With PET-OMat-S (machine-learned potential), we obtain for a (110)-oriented surface of RuCoAl2 (P4/mmm, no. 123) (4.1 Å film) a surface formation energy of 2.15 J m-2.
Calculations on the (100) surface of WMo3C4 (Imm2) (7.2 Å film) with GGA-PBEsol yield a surface formation energy of 3.84 J m-2.
Calculations on a (11-20)-oriented surface of CaFCl (P63/mmc, no. 194) (7.8 Å film) with PBE+D3(BJ) (remark: doubtful: it includes the strain energy of another functional's geometry) yield a surface formation energy of 0.71 J m-2.
Calculations on the (100) surface of Cd3Se2S (Imm2) (8.6 Å film) with r²SCAN (remark: doubtful: it includes the strain energy of another functional's geometry) yield a surface formation energy of 0.37 J m-2.
Calculations on a (11-20)-oriented surface of NiPt (P-6m2, no. 187) (5.4 Å film) with vdW-DF-cx (remark: doubtful: it includes the strain energy of another functional's geometry) yield a surface formation energy of 2.62 J m-2.
Calculations on a (100)-oriented surface of ordered Mg0.5Zn0.5F2 (P-421m, no. 113) (9.5 Å film) with GGA-PBE yield a surface formation energy of 0.51 J m-2.
With GGA-PBE, we obtain for a (100)-oriented surface of NbGeSb (P4/nmm, no. 129) (7.4 Å film) (remark: doubtful: it includes the strain energy of another functional's geometry) a surface formation energy of 1.44 J m-2.
With PET-OMAD-S (machine-learned potential), we obtain for a (100)-oriented surface of CaN2 (calcium diazenide) (I4/mmm, no. 139) (3.6 Å film) a surface formation energy of 0.65 J m-2.
With GGA-PBEsol, we obtain for a (111)-oriented surface of CaF2-type cobalt disilicide (12.4 Å film) (remark: doubtful: it includes the strain energy of another functional's geometry) a surface formation energy of 1.68 J m-2.
Calculations on a (010)-oriented surface of ordered Ta0.5Nb0.5C (R-3m, no. 166) (6.3 Å film) with GGA-PBE (remark: doubtful: it includes the strain energy of another functional's geometry) yield a surface formation energy of 3.27 J m-2.
With RPBE, we obtain for a (11-20)-oriented surface of Zr2RuFeSe2 (R3m, no. 160) (8.4 Å film) (remark: doubtful: it includes the strain energy of another functional's geometry) a surface formation energy of 1.11 J m-2.
Calculations on a (100)-oriented surface of CoNiB2 (P21/m, no. 11) (7.4 Å film) with PET-OMat-S (machine-learned potential) yield a surface formation energy of 2.42 J m-2.
Calculations on a (001)-oriented surface of argutite (germania) (5.8 Å film) with GGA-PBEsol yield a surface formation energy of 1.34 J m-2.
With DFT-LDA, we obtain for the (11-20) surface of Hg2SSe (P3m1) (8.7 Å film) (remark: doubtful: it includes the strain energy of another functional's geometry) a surface formation energy of 0.25 J m-2.
Calculations on a (100)-oriented surface of TaAs2 (tantalum diarsenide) (C2/m, no. 12) (16.2 Å film) with GGA-PBE (remark: doubtful: it includes the strain energy of another functional's geometry) yield a surface formation energy of 1.49 J m-2.
With DFT-LDA, we obtain for a (010)-oriented surface of TiMoSi2 (P-6m2, no. 187) (4.4 Å film) (remark: doubtful: it includes the strain energy of another functional's geometry) a surface formation energy of 2.33 J m-2.
With GGA-PBE, we obtain for a (11-20)-oriented surface of ordered In0.5Ga0.5Te (R-3m, no. 166) (4.2 Å film) (remark: doubtful: it includes the strain energy of another functional's geometry) a surface formation energy of 0.03 J m-2.
With SevenNet-l3i5+D3(BJ) (machine-learned potential), we obtain for a (0001)-oriented surface of α-quartz beryllium fluoride (5.3 Å film) a surface formation energy of 0.96 J m-2.
With PET-OMat-S (machine-learned potential), we obtain for a (110)-oriented surface of NiCuAl2 (P4/mmm, no. 123) (6.2 Å film) a surface formation energy of 1.26 J m-2.
With GGA-PBEsol, we obtain for a (100)-oriented surface of Si3CGe2 (I-4m2, no. 119) (3.6 Å film) a surface formation energy of 0.90 J m-2.
With GGA-PBEsol, we obtain for a (11-20)-oriented surface of MgZrN2 (R-3m, no. 166) (4.8 Å film) (remark: doubtful: it includes the strain energy of another functional's geometry) a surface formation energy of 3.09 J m-2.
Calculations on a (100)-oriented surface of HfIrSi2 (Pmn21, no. 31) (8.1 Å film) with revPBE (remark: doubtful: it includes the strain energy of another functional's geometry) yield a surface formation energy of 1.33 J m-2.
With GGA-PBE, we obtain for a (0001)-oriented surface of Pt2Ga3 (P-3m1, no. 164) (20.9 Å film) (remark: doubtful: it includes the strain energy of another functional's geometry) a surface formation energy of 0.97 J m-2.
Calculations on the (100) surface of Ga2AlAsSb2 (Imm2) (8.6 Å film) with PBE+D3(BJ) (remark: doubtful: it includes the strain energy of another functional's geometry) yield a surface formation energy of 0.72 J m-2.